{"compound": "w-aluminium nitride", "system": "Ti atom occupying an Al lattice site next to a Zn atom occupying an Al lattice site, charge +1, spin 1/2, about Cs symmetry, nucleus: N with 4 Al at 1.89 to 1.90 Å, 2.93 Å from the atom with the most spin", "method": "r2SCAN on HSE06 geometries", "¹⁴N nuclear quadrupole coupling constant [MHz]": 0.34, "net unpaired spin inside the atomic Voronoi polyhedron [electrons]": 0.052}